Simulation summary

PhSH adsorbed on diamond(100)-(2×1), with one H on each dimer atom, intact molecule, surface coverage 0.99 nm^-2 | r²SCAN+rVV10 (remark: not checked against measurements) | adsorption energy (negative if bound) -0.52 eV
carbon-doped GaAs (F-43m) with a dopant concentration of 8.1×10²⁰ atoms/cm³ (3.7% of the arsenic replaced), periodic dopants in the neutral charge state, lattice vectors of the r2SCAN-relaxed undoped host, spin-orbit effects omitted | LAK on r²SCAN geometries (remark: the same calculation in HSE06 missed its lab check) | calculated change in the band gap on doping (between the host-like band edges) -0.295 eV
amorphous In-Ga-Zn oxide (In:Ga:Zn = 2:1:2), Zn atom (bonded to 4 O; 2.49 Å from the defect) at an O vacancy holding two H (charge 0; as two H on metals; the missing O was bonded to 3 In and 1 Ga; nearest metals Ga at 1.9 Å, In at 2.3 Å, In at 2.6 Å, In at 2.6 Å and Ga at 3.3 Å) | LAK on r²SCAN geometries (remark: such values missed their lab check; a learned potential made the glass) | quadrupole coupling C_Q of ⁶⁷Zn 29.5 MHz
amorphous HfO2 bearing 6.7 OH groups per square nanometer, N atom (bonded to 2 C and Sn; one of 2 alike) of intact adsorbed Sn(NMe2)4, 0.84 nm⁻² coverage | r²SCAN ΔSCF on r²SCAN+rVV10 geometries (remark: not checked against measurements; one small patch, and a learned potential made the glass; at best metastable, as a reacted form is lower; a bond of the surface opens) | core-level N 1s binding-energy shift (relative to N bonded to 2 C and Sn in gaseous Sn(NMe2)4) -0.86 eV | initial-state part of the N 1s shift (relative to N bonded to 2 C and Sn in gaseous Sn(NMe2)4) -0.11 eV | final-state (screening) part of the N 1s shift (relative to N bonded to 2 C and Sn in gaseous Sn(NMe2)4) -0.75 eV
HfF4(100) with a single HfF4 unit added, reaction Hf* + F* + HBr(g) → HfBr* + HF(g) at the added Hf atom (originally bonded to 6 F), surface area of 1.52 nm² per cell | r²SCAN+rVV10 (remark: not checked against measurements) | reaction energy of the ligand's uptake 0.27 eV
adlayer of Al(CH3) on the Al-terminated (100) surface of RuAl, in-plane cell area 1.07 nm² | rev-vdW-DF2 (remark: at best metastable in rev-vdW-DF2) | work function (11.2 per nm²) 4.48 eV
pair of neutral Rb and Sr atoms in vacuum, lowest-energy state found, classical scattering from the repulsive branch, as a function of c.m. collision energy | scalar-relativistic PBE0 (remark: not checked against measurements) | momentum-transfer cross section (at 100 eV) 5.33 Å² | momentum-transfer cross section (at 300 eV) 3.11 Å² | momentum-transfer cross section (at 1000 eV) 1.57 Å² | momentum-transfer cross section (at 3000 eV) 0.822 Å²
adsorbate-free Au(111) surface, ordered monolayer of the thiol C18H38S (R-SH → RS* + ½ H2, R = octadecyl) | rev-vdW-DF2 (remark: not checked against measurements; without the metal adatoms that real thiolates bind; without the herringbone reconstruction; a small difference, which magnifies errors) | reaction energy per added molecule (on going from 3.92 to 4.58 per nm², negative if favourable) -2.0 eV | reaction energy per added molecule (on going from 4.58 to 5.49 per nm², negative if favourable) -1.3 eV